Calculated properties

Within HSE12, half-Heusler ScPdSb (+0.5% biaxial strain in the (001) plane) is found to have a calculated minimum vertical band gap of 1.550 eV.
RuPb2 (I4/mcm, tetragonal) was studied in rev-vdW-DF2, where its DOS within ~0.2 eV of E_F equals 0.931 states/eV per atom.
Within DFT (PBEsol), Ga5In3N6As2 (P3m1) is found to have a softest optical mode frequency at q = 0 (negative if unstable) of 16.47 cm^-1.
Within DFT (LDA), LaSeO3Cl (P21/m) is found to have an atomic volume of 22.2 Å³ per atom.
BeZn3Se4 (P-43m, cubic) was studied in r2SCAN-L, where its calculated energy gap equals 2.19 eV.
Within DFT (PBEsol), BaIn5 (P6/mmm, hexagonal) is found to have a mass per unit volume of 6.987 g/cm^3, a mean nearest-neighbour distance of 3.153 Å, a unit cell dimension a of 5.157 Å, a c-axis length of 7.342 Å and an average In-site bond length (first coordination sphere) of 3.229 Å.
PdNi (Pm-3m, cubic) was studied in DFT (r2SCAN), where its net magnetic moment μ equals 0.57 μ_B/atom.
K2CaH3F (Immm, orthorhombic) (+0.5% biaxial strain in the (001) plane) was studied in hybrid DFT (HSE06), where its softest optical mode frequency at q = 0 (negative if unstable) equals 60.65 cm^-1.
Within hybrid DFT (HSE06), Ba2ScAsO6 (Fm-3m, cubic) is found to have a calculated minimum vertical band gap of 4.686 eV.
Cu2CdSnSSe3 (Cm) was studied in DFT (LDA) (remark: without LO-TO splitting), where its highest-frequency Γ mode without LO–TO splitting equals 309 cm^-1.
TaMo4 (I4/m, tetragonal) (+3.6% biaxial strain in the (001) plane) was studied in hybrid DFT (HSE06), where its DOS within ~0.2 eV of E_F equals 0.413 states/eV per atom, its energy difference ΔE with respect to the unstrained lattice equals 67.17 meV/atom and its ⟨σ_∥⟩ (tension positive) equals 17.56 GPa.
Within WC, LuGa2AlO6 (R-3, rhombohedral) is found to have an electron effective mass m* of 0.33 m_0.
V2GaC (P63/mmc) (+1.5% biaxial strain in the (0001) plane) was studied in hybrid DFT (HSE06), where its atomic volume equals 11.8 Å³ per atom.
Within PET-OMat-S (machine-learned potential), Cu2CdGeSe3S (P1, triclinic) is found to have a polycrystalline shear modulus in the Voigt-Reuss-Hill approximation of 23.21 GPa, an E_VRH of 61.46 GPa, a maximum phonon frequency at Γ (simulation cell) of 301.7 cm^-1, an alloy formation enthalpy from the I-4 parent compounds Cu2CdGeSe4 and Cu2CdGeS4 of 2.814 meV/atom, a Poisson's ratio (Hill) of 0.324 and a polycrystalline P-wave velocity of 4.123 km/s.
NaK2I3 (I4/mmm) was studied in DD-r2SCANH, where its calculated minimum vertical band gap equals 6.304 eV.
WV5N3 (P3m1, trigonal) was studied in DFT (r2SCAN), where its E_f equals -0.81 eV/atom.
Within hybrid DFT (HSE06), Ba2AlIn3O8 (P3, trigonal) (remark: doubtful: it includes the strain energy of another functional's geometry) is found to have an alloy formation enthalpy from the P6322 parent compounds BaAl2O4 and BaIn2O4 of 11.95 meV/atom.
Within MS1, fluorite-type PtAl2 (Fm-3m, cubic) (+2.4% uniaxial strain along [111]) is found to have a DOS within ~0.2 eV of E_F of 0.387 states/eV per atom, an avg. Fermi velocity v_F of 10.05 10⁵ m/s, an energy difference ΔE with respect to the unstrained lattice of 4.343 meV/atom and a longitudinal stress in uniaxial tension (+) or compression (−) of 3.175 GPa.
Within DFT (PBEsol), YGaSi2 (P4/mmm, tetragonal) is found to have an E_f of -0.40 eV/atom.
Within HSE06+BSE, KNa2H2F (Amm2, orthorhombic) is found to have a binding energy E_bind of the lowest momentum-direct exciton of 1.288 eV, an E_X (lowest bright state) of 3.884 eV and an index of refraction n at a wavelength of 589 nm accounting for electron-hole attraction of 1.884.
Pt3Ni2Ag (P4/mmm, tetragonal) was studied in EAM (force field), where its atomic volume equals 13.6 Å³ per atom.
CuF3 (R-3c, rhombohedral) (+1.2% biaxial strain in the (10-10) plane) was studied in DFT (r2SCAN) (remark: without LO-TO splitting), where its highest-frequency Γ mode without LO–TO splitting equals 574 cm^-1.
Mg6AgGa (I4/mmm) was studied in vdW-DF-cx, where its DOS within ~0.2 eV of E_F equals 0.341 states/eV per atom.
Within hybrid DFT (HSE06), Sc3SeO2 (Immm, orthorhombic) is found to have an E_f of -2.24 eV/atom.